First-principles data

| Compound | Symmetry | Functional | Remark | Highest zone-center phonon frequency [cm⁻¹] |
|---|---|---|---|---|
| TiTa$_4$Mo | C2/m, No. 12 | HSE06 | without LO-TO splitting | 251 |